Computed values

orthorhombic Hf48Mg15N16Zn [Fmm2] / DFT (r2SCAN) / bulk modulus 125 GPa
rhombohedral La3O6Sc [R-3] / hybrid DFT (HSE06) / calculated least direct gap 5.64 eV / calculated band gap with spin-orbit coupling 5.62 eV
orthorhombic CoFeGe4 [Cmmm], (111) surface / RPBE / adsorption energy of OH by RPBE -0.15 eV / adsorption energy of OOH by RPBE 3.17 eV / adsorption energy of OH less that of OOH by RPBE -3.322 eV
rhombohedral As4CdIn4Se [R3m] / r2SCAN+rVV10 / formation energy -0.4 eV per atom
orthorhombic GdLiO2 [Pnma] / a search for hops corrected in HSE06 (with a learned potential, which alone relaxed some or all structures) (remark: here with no correction for the supercell's size) / migration barrier for interstitial H in all three directions, by HSE06 0.788 eV
orthorhombic Y2Zn3 [Immm], (013) surface / DFT (r2SCAN) / work function 3.5 eV
cubic CuPd7 [Fm-3m] / DFT (r2SCAN) (remark: the magnetic order is undecided) / net magnetic moment 0.2 μB per atom
CdI2-type S2Si, orbitals: S Si / r2SCAN+D3 / calculated excess of a free layer's least direct gap over its band gap 0.64 eV / depth of a free layer's highest filled level below the vacuum's 6.74 eV / step in the vacuum level across a free layer 0.00 eV / calculated excess of a free layer's band gap over the crystal's 0.05 eV / net moment of a free layer 0 μB per nm²
Sc3SbTe2 [Cmcm], (100) surface / r2SCAN+rVV10 / work function 3.5 eV
SmCoGa5 [P4/mmm] / DFT (r2SCAN) (remark: 4f moments left out) / net magnetic moment 0.0 μB per atom
hexagonal SSe3V2 [P-6m2] / r2SCAN+rVV10 / formation energy -0.9 eV per atom
hexagonal NaRb3 [P63/mmc] / r2SCAN+rVV10 / formation energy 0.0 eV per atom